luzonite-type Ga3AlAs4, interstitial chromium atom, an ordered alloy, in the growth that favours it most, with chemical potentials relative to the elements of -0.07 eV for Cr | r²SCAN with HSE06 band edges (remark: a lower state may be missing; not checked against measurements) | formation energy with Fermi level at valence band top (charge +2) 1.16 eV | formation energy with Fermi level at valence band top (charge +1) 1.14 eV | formation energy with Fermi level in mid gap 1.98 eV
rhombohedral perovskite LaAlO3, substitutional phosphorus impurity at the lanthanum site, in the growth that favours it most, with chemical potentials relative to the elements of -0.06 eV for P and -3.85 eV for La | r²SCAN with HSE06 band edges (remark: not checked against measurements) | formation energy with Fermi level at valence band top (charge +2) -0.42 eV | formation energy with Fermi level at valence band top (charge 0) 4.05 eV | formation energy with Fermi level in mid gap 4.05 eV
GaAlSb2 in No. 115, substitutional silicon impurity at the gallium site, an ordered alloy, in the growth that favours it most, with chemical potentials relative to the elements of 0 eV for Si and -0.41 eV for Ga | r²SCAN+rVV10 with HSE06 band edges (remark: not checked against measurements) | formation energy with Fermi level at valence band top (charge +1) 0.12 eV | formation energy with Fermi level at valence band top (charge -1) 2.76 eV | formation energy with Fermi level in mid gap 0.67 eV
GaAl3P4 in No. 215, interstitial iron atom, an ordered alloy, in the growth that favours it most, with chemical potentials relative to the elements of -0.09 eV for Fe | r²SCAN with HSE06 band edges (remark: a lower state may be missing; an unsure finite-size correction; not checked against measurements) | formation energy with Fermi level at valence band top (charge +3) 0.35 eV
wurtzite InN in No. 186, substitutional rhodium impurity at the indium site, with chemical potentials relative to the elements of -1.58 eV for Rh and 0 eV for In | r²SCAN with HSE06 band edges (remark: an unsure finite-size correction; not checked against measurements) | formation energy with Fermi level at valence band top (charge +2) 2.55 eV | formation energy with Fermi level in mid gap 3.23 eV
zincblende CdS in No. 216, substitutional platinum impurity at the cadmium site, in the growth that favours it most, with chemical potentials relative to the elements of -0.14 eV for Pt and -0.66 eV for Cd | r²SCAN with HSE06 band edges (remark: not converged with the cell's size; an unsure finite-size correction; not checked against measurements) | formation energy with Fermi level at valence band top (charge +3) 1.75 eV
Al2SbAs in No. 115, interstitial chromium atom, an ordered alloy, in the growth that favours it most, with chemical potentials relative to the elements of -0.13 eV for Cr | r²SCAN+rVV10 with HSE06 band edges (remark: a lower state may be missing; not checked against measurements) | formation energy with Fermi level at valence band top (charge +2) 0.53 eV | formation energy with Fermi level at valence band top (charge +1) 0.88 eV | formation energy with Fermi level in mid gap 1.54 eV
InAl3P4 in No. 215, substitutional bromine impurity at the phosphorus site, an ordered alloy, in the growth that favours it most, with chemical potentials relative to the elements of -1.55 eV for Br and -0.76 eV for P | r²SCAN with HSE06 band edges (remark: not checked against measurements) | formation energy with Fermi level at valence band top (charge +2) -0.43 eV | formation energy with Fermi level at valence band top (charge +1) 1.57 eV | formation energy with Fermi level at valence band top (charge 0) 3.52 eV | formation energy with Fermi level in mid gap 1.97 eV
InAlP2 in P-4m2, Co on In's site, in the growth that favours it most, with chemical potentials relative to the elements of -0.38 eV for Co and -0.1 eV for In | r²SCAN with HSE06 band edges (remark: the defect may not keep this charge in a larger cell; not checked against measurements) | formation energy with Fermi level at valence band top (charge +2) 2.17 eV
HfZrO4 in No. 65, substitutional yttrium impurity at the hafnium site, in the growth that favours it most, with chemical potentials relative to the elements of -8.3 eV for Y and -9.21 eV for Hf | r²SCAN with HSE06 band edges (remark: the host itself is unstable; the chemical potentials are unsure; not checked against measurements) | formation energy with Fermi level at valence band top (charge +1) 2.06 eV
Ga3AlP4 in No. 215, substitutional calcium impurity at the aluminum site, an ordered alloy, in the growth that favours it most, with chemical potentials relative to the elements of -2.4 eV for Ca and -1.25 eV for Al | r²SCAN with HSE06 band edges (remark: not converged with the cell's size; not checked against measurements) | formation energy with Fermi level at valence band top (charge -1) 3.50 eV | formation energy with Fermi level in mid gap 2.35 eV
ZrSiO4 in No. 141, substitutional scandium impurity at the silicon site, in the growth that favours it most, with chemical potentials relative to the elements of -8.01 eV for Sc and -7.11 eV for Si | r²SCAN with HSE06 band edges (remark: not converged with the cell's size; not checked against measurements) | formation energy with Fermi level at valence band top (charge +2) 1.72 eV | formation energy with Fermi level at valence band top (charge -1) 5.32 eV | formation energy with Fermi level in mid gap 2.09 eV